Calculated properties

At the r²SCAN level, trinickel carbide (P6322, hexagonal) ((10-10) biaxial strain, ε∥ = +2.25%, ε⊥ = 0) (remark: doubtful) shows an energy relative to the unstrained cell of 14.16 meV/atom.
At the MACE-MPA-0+D3(BJ) (machine-learned potential) level, Ga7AlTe3Se5 (P3m1) (-0.75% biaxial strain in the (0001) plane) shows an energy relative to the unstrained cell of 0.786 meV/atom and a mean in-plane stress, positive in tension of -0.643 GPa.
At the HSE level, Ba6SnO8 (Fm-3m, cubic) (-3% (001) biaxial strain) (remark: doubtful: two programs disagree under PBEsol) shows an energy relative to the unstrained cell of 19.54 meV/atom.
According to GGA-PBEsol, inverse spinel dimagnesium titanate (Imma, orthorhombic) (-1.5% (001) biaxial strain) has an energy relative to the unstrained cell of 3.437 meV/atom and a mean in-plane stress, positive in tension of -3.300 GPa.
According to N12, SrZnBiF (P4/nmm, tetragonal) (+0.5% (001) biaxial strain) has an energy relative to the unstrained cell of 0.198 meV/atom and a mean in-plane stress, positive in tension of 0.409 GPa.
At the SevenNet-l3i5 (machine-learned potential) level, Sr2RhCdN (P4/mmm) (-2% uniaxial strain along [001]) shows an energy relative to the unstrained cell of 3.197 meV/atom and a uniaxial stress, positive in tension of -2.281 GPa.
According to PET-MAD-S 1.6 (machine-learned potential), MoP (P-6m2) (-2% biaxial strain in the (11-20) plane) has an energy relative to the unstrained cell of 16.72 meV/atom and a mean in-plane stress, positive in tension of -9.765 GPa.
At the MACE-MPA-0 (machine-learned potential) level, NbCo4Al3 (I4/mmm) (-2% biaxial strain in the (001) plane) shows an energy relative to the unstrained cell of 4.389 meV/atom and a mean in-plane stress, positive in tension of -2.786 GPa.
According to SevenNet-l3i5 (machine-learned potential), NiCr2SnO6 (R3) (+0.75% biaxial strain in the (11-20) plane) has an energy relative to the unstrained cell of 0.988 meV/atom and a mean in-plane stress, positive in tension of 1.936 GPa.
At the MACE-MPA-0 (machine-learned potential) level, rutile-type ruthenia ((001) biaxial strain, ε∥ = -3%, ε⊥ = 0) shows an energy relative to the unstrained cell of 29.06 meV/atom and a mean in-plane stress, positive in tension of -15.25 GPa.
At the PET-OMat-S (machine-learned potential) level, CuGa4AlTe8 (P-42m, tetragonal) (uniaxial [001] strain of +3%, laterally clamped) shows an energy relative to the unstrained cell of 3.810 meV/atom and a uniaxial stress, positive in tension of 1.282 GPa.
According to rVV10, C10H10Br4N2Pt (C2/m) (+1.5% shear strain between [001] and [010]) has an energy relative to the unstrained cell of 0.013 meV/atom and a shear stress of 0.031 GPa.